First-principles data

amorphous germanium silicon titanium tantalum oxide (Ge0.32Si0.26Ti0.22Ta0.2O2.1) by r²SCAN+rVV10 (remark: a learned potential made the glass) -> electronic dielectric constant 3.23, static dielectric constant 9.14
amorphous tantalum zirconium hafnium silicon oxide (Ta0.32Zr0.31Hf0.25Si0.12O2.16) by r²SCAN+rVV10 (remark: a learned potential made the glass) -> electronic dielectric constant 4.01, static dielectric constant 17.1
a-ITZO (Sn:In:Zn = 74:15:11) by r²SCAN+rVV10 (remark: a learned potential made the glass) -> electronic dielectric constant 4.34, static dielectric constant 15.6
amorphous tin indium tungsten oxide (Sn0.51In0.41W0.08O1.875) by r²SCAN+rVV10 (remark: a learned potential made the glass) -> electronic dielectric constant 4.29, static dielectric constant 16.3
a-ZTO (Zn:Sn = 53:47) by r²SCAN+rVV10 (remark: a learned potential made the glass) -> electronic dielectric constant 4.29, static dielectric constant 15.3
a-SiN0.786 (mass density 2.608 g cm⁻³) by r²SCAN+rVV10 (remark: a learned potential made the glass) -> electronic dielectric constant 6.83, static dielectric constant 10.9
amorphous silicon yttrium oxide (Si0.63Y0.37O1.815) by r²SCAN+rVV10 (remark: a learned potential made the glass) -> electronic dielectric constant 2.81, static dielectric constant 8.98
amorphous zirconium hafnium lanthanum titanium oxide (Zr0.35Hf0.25La0.25Ti0.15O1.875) by r²SCAN+rVV10 (remark: a learned potential made the glass) -> electronic dielectric constant 4.48, static dielectric constant 24.1
a-Si22.9Al14.6O51.8N10.6 by r²SCAN+rVV10 (remark: a learned potential made the glass) -> electronic dielectric constant 2.66, static dielectric constant 6.32
a-Ba17.8Al15.1Si8.2B4.6O35.9N18.5 by r²SCAN+rVV10 (remark: a learned potential made the glass) -> electronic dielectric constant 3.37, static dielectric constant 12.6
amorphous Si57Al23B12Ba8 oxynitride with 48% N by r²SCAN+rVV10 (remark: a learned potential made the glass) -> electronic dielectric constant 3.14, static dielectric constant 7.75
amorphous zirconium titanium aluminum hafnium oxide (Zr0.71Ti0.14Al0.09Hf0.06O1.955) by r²SCAN+rVV10 (remark: a learned potential made the glass) -> electronic dielectric constant 4.75, static dielectric constant 25.2